Calculated properties

| compound | case | theory | remark | q_O (IAO, ground state) [e] |
|---|---|---|---|---|
| HfO2/SiO2 on (001) Si0.5Ge0.5 coherently strained to silicon | O atom (bonded to 1 Si at 1.56 Å and 1 Hf at 2.01 Å with an angle of 126°; 0.1 Å into the amorphous HfO2 from the SiO2/HfO2 interface nearest the channel's upper face) in a stack | HSE06 | one small model of the interface; the alloy is an ordered stand-in | -0.86 |
| SiO2 on Si(001) with in-plane εxx = εyy = +1.5% (tensile) | O atom (bonded to 2 Si at 1.64 to 1.66 Å with an angle of 143°; 1.1 Å from the defect's centre; 2.2 Å into the Si from the interface) at a Si vacancy (charge +2; 2.1 Å into the Si from the interface) in a stack | HSE06 | one small model of the interface; atoms move off their sites | -0.89 |
| all-amorphous HfO2-on-InGa3Zn2O8 stack | O atom (bonded to 1 Ga at 1.82 Å and 2 Zn at 1.84 to 1.93 Å; 4.4 Å from the defect's centre; 1.3 Å into the amorphous InGa3Zn2O8 from the interface) at an O vacancy with added N (charge -1; 1.0 Å into the amorphous HfO2 from the interface) in a stack | HSE06 | one small model of the interface | -1.15 |
| Al2O3 (amorphous) on In2O3(001) (bixbyite) | O atom (bonded to 2 Al at 1.84 to 1.96 Å and 1 In at 2.21 Å; 2.0 Å from the defect's centre; 0.5 Å into the amorphous Al2O3 from the interface) at an O vacancy (charge 0; 0.1 Å into the amorphous Al2O3 from the interface) in a stack | HSE06 | one small model of the interface; includes a wider rearrangement of the stack | -0.83 |
| all-amorphous SiO2-on-InGaZnO4 stack | O atom (bonded to 1 O at 1.43 Å and 1 Si at 1.65 Å with an angle of 107°; bonded to the added O; 1.2 Å into the amorphous SiO2 from the interface) at interstitial O (charge 0; 1.6 Å into the amorphous SiO2 from the interface) in a stack | HSE06 | one small model of the interface | -0.51 |
| Si4O5N2 on (001)-oriented Si | O atom (bonded to 2 Si at 1.65 to 1.67 Å with an angle of 170°; 1.4 Å from the defect's centre; 2.5 Å into the amorphous Si4O5N2 from the interface) at an O vacancy with added F (charge 0; spin moment 1 μB; 2.1 Å into the amorphous Si4O5N2 from the interface) in a stack | HSE06 | one small model of the interface | -0.89 |
| amorphous La2O3 on amorphous HfO2 | O atom (bonded to 3 La at 2.26 to 2.56 Å; 2.4 Å from the defect's centre; 5.3 Å into the amorphous La2O3 from the interface) at an O vacancy (charge +1; spin moment 1 μB; 3.5 Å into the amorphous La2O3 from the interface) in a stack | HSE06 | one small model of the interface | -0.75 |
| all-amorphous Al2O3-on-InGaZn4O7 stack | O atom (bonded to 3 Zn at 1.84 to 2.28 Å and 1 In at 2.20 Å; 2.6 Å from the defect's centre; 2.8 Å into the amorphous InGaZn4O7 from the interface) at an O vacancy (charge +2; 2.2 Å into the amorphous InGaZn4O7 from the interface) in a stack | HSE06 | one small model of the interface | -1.22 |
| a-Al2O3 on (-201)-oriented β-Ga2O3 | O atom (bonded to 2 Al at 1.85 to 1.93 Å and 2 Ga at 2.09 to 2.23 Å; 2.7 Å from the defect's centre; 1.2 Å into the amorphous Al2O3 from the interface) at interstitial H (charge +1; 0.1 Å into the amorphous Al2O3 from the interface) in a stack | HSE06 | one small model of the interface; the glass has partly ordered | -0.81 |
| all-amorphous Al2O3-on-In3GaZn2O8 stack | O atom (bonded to 1 H at 0.98 Å, 1 Zn at 1.97 Å, 1 Ga at 1.98 Å and 1 In at 2.45 Å; bonded to the added H; 1.6 Å into the amorphous In3GaZn2O8 from the interface) at an In vacancy with added 2 H (charge +1; 1.5 Å into the amorphous In3GaZn2O8 from the interface) in a stack | HSE06 | one small model of the interface; includes a wider rearrangement of the stack | -0.84 |
| monoclinic HfO2(001) on amorphous SiO2 | O atom (bonded to 3 Hf at 2.05 to 2.12 Å; 0.3 Å from the defect's centre; 3.1 Å into the monoclinic HfO2 from the interface) at an O vacancy (charge +2; 3.4 Å into the monoclinic HfO2 from the interface) in a stack | HSE06 | one small model of the interface; atoms move off their sites; the defect has rebonded away from its first site | -0.77 |
| HfO2 on (001)-oriented Si | O atom (bonded to 3 Hf at 2.08 to 2.12 Å; 3.1 Å from the defect's centre; 2.4 Å into the amorphous HfO2 from the interface) at a Si dangling bond (backed by three Si) with added F (charge 0; 0.1 Å into the amorphous HfO2 from the interface) in a stack | HSE06 | one small model of the interface | -0.80 |